Computed values

At the HISS level, an O vacancy near the interface of SiO2 on the polar faces of 4H-SiC (5.2 Å into the amorphous SiO2 from interface 1, the Si face, (0001), of 4H-SiC against SiO2, total charge 0, reaction: Si-Si + a free H atom → Si• + H-Si, or a bridge of H) (remark: one path at one site in one model; not checked against measurements) shows an energy of the initial state relative to the neutral site alone and a free H atom of 0.06 eV and an energy of the final state relative to the neutral site alone and a free H atom of -2.09 eV.
According to r2SCAN+rVV10, the etch step (*N)2(*NH)SiCl + HF(g) + H2O(g) → (*N)2(*NH)SiF + HCl(g) + H2O(g) (HF replacing Cl, with H2O as the proton's relay) on NH2/NH-terminated β-Si3N4(0001) (6.0 NH2/nm², 6.0 NH/nm²) (computational cell spanning 1.50 nm² in the surface plane) (remark: not checked against measurements) has a co-adsorption energy of both molecules before reaction (negative if bound) of -1.47 eV.
At the PBEsol on HSE06 geometries level, the Ga_Zr-Nb_Zr complex in monoclinic zirconia in P2_1/c, #14 (charge -1, spin 1/2, about C1 symmetry, nucleus: O with 1 Nb at 2.00 Å and 2 Zr at 2.10 to 2.14 Å, 2.0 Å from the atom with the most spin) shows an isotropic ¹⁷O hyperfine coupling a of 3.62 MHz, an axial ¹⁷O hyperfine coupling b (A∥ = a + 2b) of -3.19 MHz and a net spin on the atom (in its Voronoi cell) of 0.025 electrons.
At the PBEsol on HSE06 geometries level, the Ga_Al-Ga_Al complex in sapphire (alumina) (charge -1, spin 1/2, about C1 symmetry, nucleus: Ga with 6 O at 1.86 to 2.12 Å, part of the defect, 2.85 Å from the atom with the most spin) (remark: this charge is never the stable one) shows a quadrupole coupling eQVzz/h of ⁶⁹Ga of 9.44 MHz and a net spin on the atom (in its Voronoi cell) of 0.005 electrons.
At the rev-vdW-DF2 level, NH2 adsorbed on CH2CHCH2-precovered Ru(0001) with 2.9 CH2CHCH2 per nm² (1.02 nm² of surface per periodic cell) (remark: this method missed its lab check on clean surfaces) shows a formation energy (against NH3(g) and H2(g)) of -0.61 eV and a change in adsorption energy from the clean surface (positive if weaker) of 0.14 eV.
At the DFT (r2SCAN) level, the Ca_Ga-Ge_Ga complex in β-gallium oxide (charge state 0, at two Ga sites coordinated by 6 O at 1.94–2.07 Å and 4 O at 1.84–1.87 Å, respectively) (remark: such values missed their lab check) shows an initial-state O 1s binding-energy shift from the perfect crystal (one atom 1.0 Å from the defect's centre) of 0.11 eV, an initial-state O 1s binding-energy shift from the perfect crystal (one atom 2.3 Å from the defect's centre) of 0.73 eV, an initial-state O 1s binding-energy shift from the perfect crystal (one atom 2.4 Å from the defect's centre) of -0.79 eV, an initial-state O 1s binding-energy shift from the perfect crystal (one atom 2.5 Å from the defect's centre) of -0.49 eV, an initial-state O 1s binding-energy shift from the perfect crystal (one atom 2.9 Å from the defect's centre) of 0.77 eV and an initial-state O 1s binding-energy shift from the perfect crystal (one atom 3.0 Å from the defect's centre) of 0.57 eV.
At the DFT (r2SCAN) level, an O atom (bonded to 1 In, 1 Ga and 2 Zn at 1.93 to 2.22 Å) in non-crystalline In–Ga–Zn oxide with [In]:[Ga]:[Zn] = 1:3:2 (non-defective cell, melt-quench realization 6) (remark: such values missed their lab check; a learned potential made the glass) shows a quadrupole coupling C_Q of ¹⁷O of -2.82 MHz and a field-gradient asymmetry η of 0.51.
According to r2SCAN+rVV10//rev-vdW-DF2, Al(C2H5)2(EtCp) adsorbed on Al/Ru-terminated RuAl(110) (remark: the same calculation in rev-vdW-DF2 missed its lab check; an adsorbate's ring lies on the surface, and has nearly left its metal; the slab's lower magnetic state isn't used) has an adsorption energy (negative if bound) of -3.72 eV and a formation energy (against Al(s), CH4(g) and H2(g)) of 7.22 eV.
According to optB88-vdW on rev-vdW-DF2 geometries, an ordered monolayer of the carboxylic acid C7H5F9O2 (R-COOH → RCOO* + H*, R = 1H,1H,2H,2H-perfluorohexyl, H* on a surface anion) on adsorbate-free monoclinic HfO2(-111) surface (molecular coverage 3.44 nm⁻², 3 per periodic cell) (remark: not checked against measurements) has a reaction energy per molecule (from the uncoated surface and the gas, negative if favourable) of -3.03 eV.
According to PBEsol on rescaled r2SCAN geometries, cleavage along the (100) plane of tetragonal germanium dioxide in P4_2/mnm, #136 (tetragonal rutile structure, split between adjacent oxygen planes spaced 0.50 Å apart) (remark: not checked against measurements) has a relaxed work of separation (both faces together, in the 1×1 cell) of 2.08 J/m², a rigid work of separation (both faces together, unrelaxed) of 3.23 J/m² and a peak traction (in rigid separation, estimated at r2SCAN's peak opening) of 27.8 GPa.
At the r2SCAN molecular dynamics level, the silicon recoil atom in silica (α-quartz structure, PKA coordinated by 4 O, 180-atom supercell, T = 0 K, recoil direction ~3° from [10-10] and 50° from the direction to a bonded neighbor, impact parameter 1.0 Å to the O atom 4.0 Å ahead) shows a greatest kinetic energy of any other atom (after a recoil of 32.6 eV) of 2.3 eV, a greatest kinetic energy of any other atom (after a recoil of 35.7 eV) of 2.5 eV, a greatest kinetic energy of any other atom (after a recoil of 42.8 eV) of 4.9 eV, a greatest kinetic energy of any other atom (after a recoil of 51.4 eV) of 7.9 eV, a greatest kinetic energy of any other atom (after a recoil of 56.3 eV) of 9.4 eV and a greatest kinetic energy of any other atom (after a recoil of 61.6 eV) of 10.8 eV.
According to DFT (r2SCAN), an In atom (bonded to 5 O and 1 H; to 6 O without the defect; 2.24 Å from the defect) at an O vacancy holding one H (charge -1; as H on metal; the missing O was bonded to 2 In and 1 Ga; nearest metals Ga at 1.9 Å, In at 2.3 Å, In at 2.5 Å, In at 3.6 Å and Ga at 3.7 Å) in non-crystalline In-Ga oxide of metal composition In:Ga = 1:1 (remark: not checked against measurements; a learned potential made the glass; it may ionize in a larger cell; metals trap two of the electrons, and in HSE06 such forms are almost never as stable as charge +1; without the cell's charged background, about 0.2 eV higher per unit of positive charge; with the core hole its sign may differ) has an initial-state In 1s binding-energy shift (relative to its element's mean in the defect-free film) of 0.56 eV and an initial-state In 1s binding-energy shift (relative to the same atom without the defect) of 0.40 eV.
According to HSE06 (relaxed in HSE06), missing oxygen atom in amorphous Sn-Zn oxide with an Sn-to-Zn atomic ratio of 2:1 (averaged over sites) (remark: a learned potential made the glass; probably too shallow; leaves out levels buried in the valence band, so may be too shallow; some of its traps are shallow in r2SCAN, and may ionise in a larger cell) has a filled Kohn-Sham defect level relative to the conduction band minimum (charge 0) of -1.13 eV.
According to rev-vdW-DF2, HCHO on O/Mo(110) at an O precoverage of 10.7 atoms/nm² (1.12 nm² of surface per periodic cell) (remark: this method missed its lab check on clean surfaces; the layer has a lower arrangement that the search missed) has an adsorption energy (negative if bound) of -2.02 eV.
At the PBEsol on rescaled r2SCAN geometries level, Br_i in cubic copper in Fm-3m, #225 (Br2 partial pressure of 1 bar, provided no compound precipitates) (remark: not checked against measurements; the small cell strains the interstitial, raising its energy) shows a log10 of the solubility in Br atoms per host atom (100 °C) of -76.8, a log10 of the solubility in Br atoms per host atom (400 °C) of -44.0 and a log10 of the solubility in Br atoms per host atom (800 °C) of -28.7.
According to rev-vdW-DF2, the band of the torsion of OH bonded to Ga (one mode per cell) at the reacting site before the step O-ZrCl3* + H2O → O-ZrCl2(OH)* + HCl (earlier: ZrCl4 binds at O-H and loses Cl as HCl) on amorphous InGaZnO4 with 6.9 OH per nm² (1.2 nm² cell) (remark: not checked against measurements; one small patch, and a learned potential made the glass; other bonds also changed, which the equation doesn't show) has an infrared intensity (per cell, field normal to the surface) of 9.5 km/mol.
At the PBE0-D3(BJ)//ωB97X-D3(BJ) level, the gas-phase dissociative ionization e⁻ + Hf(NiPr2)(OMe)3 → Hf(OMe)3 + NiPr2⁺ (rearranged) + 2 e⁻ (remark: not checked against measurements) shows a thermochemical threshold energy at 0 K of 8.45 eV.
At the harmonic transition-state theory on r2SCAN+rVV10//rev-vdW-DF2 level, the reaction SiH3N(CH3)2* → N(CH3)2* + SiH3* on Si-terminated NbSi2(10-12) precovered with 16.3 F per nm² (1.53 nm² cell) (remark: the same calculation in rev-vdW-DF2 missed its lab check on clean surfaces' barriers; the surface itself rearranges; it may split as it lands; the layer has a lower arrangement that the search missed; a structure isn't fully relaxed; the layer rearranges into a higher form than its reference, and a lower one may exist; may include a further rebuilding of the surface; the barrier may be too low, as DFT didn't follow the whole path; may be too fast, as any rise to the separated fragments isn't counted) shows a log10 of the forward rate constant in s⁻¹ (200 °C) of -9.0, a log10 of the forward rate constant in s⁻¹ (300 °C) of -5.3 and a log10 of the forward rate constant in s⁻¹ (400 °C) of -2.7.
According to DLPNO-CCSD(T)/CBS//B3LYP-D4 plus ωB97M-V/SMD solvation, the wet-chemical oxidation of silicon by an aqueous HF/H2O2 mixture as modeled at the Si-Si bond of the SiH2(OH)-SiH3 cluster (3 additional explicit solvent waters, etchant standard state 1 mol/L, etchant pieces together from the start, non-lowest alternative, multistep oxidation) (remark: this method missed its lab check) has a Gibbs energy barrier at 25 °C (largest rise from the reactants or any minimum reached first) of 105.2 kJ/mol.
At the DFT (r2SCAN) level, an O atom (bonded to 3 In and 1 Ga; 3.33 Å from the defect) at interstitial H (charge +1; as a hydroxyl; nearest metals Zn at 2.4 Å, Zn at 2.4 Å, In at 2.7 Å, In at 2.9 Å and Ga at 3.0 Å) in non-crystalline In–Ga–Zn oxide with [In]:[Ga]:[Zn] = 3:1:1 (remark: not checked against measurements; a learned potential made the glass; without the cell's charged background, about 0.2 eV higher per unit of positive charge; with the core hole its sign may differ) shows an initial-state O 1s binding-energy shift (relative to its element's mean in the defect-free film) of 0.42 eV and an initial-state O 1s binding-energy shift (relative to the same atom without the defect) of -0.02 eV.
At the DFT (r2SCAN) level, a Ga atom (bonded to 5 O; to 4 O without the defect; 3.61 Å from the defect) at interstitial H (charge -1; as H on metal; nearest metals In at 1.8 Å, In at 2.0 Å, Ga at 2.7 Å, Ga at 2.9 Å and Ga at 3.0 Å) in non-crystalline In-Ga oxide of metal composition In:Ga = 1:2 (remark: such values missed their lab check; a learned potential made the glass; usually not the lowest form at this charge) shows a quadrupole coupling C_Q of ⁷¹Ga of -9.5 MHz and a field-gradient asymmetry η of 0.63.
According to transition-state theory on PBEsol with r2SCAN+rVV10's prefactor, a single Nb adatom on Pt(100) (remark: the same calculation in r2SCAN+rVV10 missed its lab check on barriers; the adatom is metastable, as it's lower once it enters or rearranges the surface; the prefactor is assumed, and may be tenfold off) has a rate per path of exchange with a surface atom (25 °C) of 2.7e+06 s⁻¹, a rate per path of exchange with a surface atom (100 °C) of 4.6e+07 s⁻¹, a rate per path of exchange with a surface atom (250 °C) of 1.1e+09 s⁻¹ and a rate per path of exchange with a surface atom (400 °C) of 6.7e+09 s⁻¹.
At the DD-PBE0 on HSE06 geometries level, the Ga_Ge-Va_Ge complex in germanium (at the measured lattice, charge 0, spin 1/2, about Cs symmetry, nucleus: Ge with 4 Ge at 2.45 to 2.46 Å, 6.29 Å from the atom with the most spin, mean of 2 alike) (remark: sensitive to the k-mesh) shows a net spin on the atom (in its Voronoi cell) of 0.018 electrons.
At the r2SCAN ΔSCF on r2SCAN+rVV10 geometries level, a surface Al atom (bonded to 3 N, and to C of the adsorbate; 0.1 Å above the adsorbate-free surface's top heavy atom) beside intact adsorbed AlEt3 on clean AlN(10-10) (1.08 nm⁻² coverage) (remark: its lab check passed, but had no case like this; partly dissociated, with a bond stretched by over 18%; at best metastable, as a reacted form is lower) shows a core-level Al 2p3/2 binding-energy shift (relative to the substrate's own line) of 0.59 eV, an initial-state part of the Al 2p3/2 shift (relative to the substrate's own line) of 0.53 eV and a final-state (screening) part of the Al 2p3/2 shift (relative to the substrate's own line) of 0.06 eV.
At the HISS level, interstitial H near the HfO2/GaAs(001) interface, the GaAs being Ga-terminated (2.5 Å into the GaAs from interface 2, the lower cation-terminated (001) face of GaAs against HfO2, bonded to 1 As at charge +1, bonded to 1 Ga at charge -1) (remark: one site in one model; the same calculation in HSE06 missed its lab check) shows a transition level above valence band of GaAs (+1/-1) of 0.95 eV.
According to LAK on r2SCAN geometries, an H atom (neighbours Ga at 1.63 Å (which has 3 O), In at 2.36 Å (5 O); nearest O at 2.60 and 2.65 Å) at an O vacancy holding one H (charge 0; as H on metal; the missing O was bonded to 1 In and 2 Ga; nearest metals Ga at 1.8 Å, Ga at 2.2 Å, In at 2.2 Å, Ga at 2.9 Å and Ga at 3.3 Å) in non-crystalline In-Ga oxide of metal composition In:Ga = 1:5 (remark: a learned potential made the glass; it may ionize in a larger cell; this form is never the stable one in HSE06) has a net s spin on the atom (in its PAW sphere) of 0.001 electrons.
According to DFT (r2SCAN), the C_N-S_N complex in zinc-blende boron nitride (charge state 0) has a Bader charge of B (one atom 1.0 Å from the defect's centre) of 2.02 e, a Bader charge of B (mean over 2 atoms 2.0 Å from the defect's centre) of 2.09 e, a Bader charge of B (mean over 2 atoms 2.2 Å from the defect's centre) of 2.13 e, a Bader charge of B (one atom 2.7 Å from the defect's centre) of 2.10 e, a Bader charge of N (mean over 2 atoms 2.9 Å from the defect's centre) of -2.20 e and a Bader charge of B (one atom 2.9 Å from the defect's centre) of 2.12 e.
According to ωB97X-D3(BJ), the gas-phase oxidative addition Rh(C2H4)Cp + HBr → RhH(C2H4)CpBr has a Hirshfeld charge on the Rh in the first reactant of 0.31 e, a Br-H distance (reacting bond in the second reactant) of 1.42 Å, a Br-H Mayer bond order (reacting bond in the second reactant) of 0.99 and a Hirshfeld charge on the Br in the second reactant of -0.10 e.
According to ωB97M-V//ωB97X-D3(BJ), the gas-phase dissociation SbH2(OtBu)⁻ → SbH(OtBu)⁻ + H (remark: not checked against measurements) has a dissociation energy at 0 K of 1.52 eV.
According to DD-PBE0 on HSE06 geometries, Zr on Mg's site in MgO in Fm-3m (charge 0, spin 1, about D4h symmetry, nucleus: Zr with 6 O at 2.21 to 2.28 Å, part of the defect and with the most spin) (remark: hardly checked against measurements for such a metal; much of the isotropic part may be the PAW potential's error; the isotropic part is numerically unsure by about 3 MHz; the orbital term is left out, and may be large; the isotropic part lacks core polarization) has an isotropic ⁹¹Zr hyperfine coupling a of 146 MHz.
According to DFT (r2SCAN), Bi_Ta in LiNbO3-type lithium tantalate (remark: this charge state isn't settled) has a Bader charge of the Bi atom (defect charge +2) of 2.57 e.
At the DFT (r2SCAN) level, interstitial C next to interstitial F in diamond cubic Si in Fd-3m (net spin 1 μB at charge 0 and 0 μB at charge -1) (remark: from an extrapolated curve; such barriers missed their lab check, and real ones can be far lower) shows a classical capture barrier from the configuration-coordinate curves (hole capture at charge -1) of 0.69 eV.